DFT results

5-fold site on the ScF3(100) surface, ligand transfer F* + SiBr4 → Br* + SiFBr3, which hands Br to a top Sc atom (originally bonded to 5 F), 1.62 nm² supercell; HSE06-D3(BJ)//r²SCAN+rVV10 (remark: not checked against measurements); energy of the deepest well located, relative to the separated reactants -1.33 eV; reaction energy from the deepest bound state found to the separated products 0.85 eV
5-fold site on the GaF3(01-12) surface, ligand transfer F* + GeCl4 → Cl* + GeFCl3, which hands Cl to a top Ga atom (originally bonded to 5 F), 2.01 nm² supercell; ωB97M-V//r²SCAN+rVV10 (remark: not checked against measurements); energy of the deepest well located, relative to the separated reactants -1.40 eV
fluorinated β-Ga2O3(010), with 11.6 F per nm², ligand transfer F* + SiBr(CH3)3 → Br* + SiF(CH3)3, which hands Br to a top Ga atom (originally bonded to 3 F and 2 O), 1.37 nm² cell; HSE06-D3(BJ)//r²SCAN+rVV10 (remark: not checked against measurements; the surface is metastable, as it has a lower form); energy of the deepest well located, relative to the separated reactants -2.17 eV
LaF3 (0001), ligand transfer F* + HI → I* + HF, which hands I to a top La atom (originally bonded to 9 F), 1.33 nm² supercell; r²SCAN+rVV10 (remark: not checked against measurements); energy of the deepest well located, relative to the separated reactants -0.82 eV
five-coordinate site of α-AlF3(01-12), ligand transfer F* + AlCl(CH3)2 → Cl* + AlF(CH3)2, which hands Cl to a top Al atom (originally bonded to 5 F; already with 1 Cl in place of as many F), 1.92 nm² supercell; rev-vdW-DF2//r²SCAN+rVV10 (remark: not checked against measurements); energy of the deepest well located, relative to the separated reactants -2.37 eV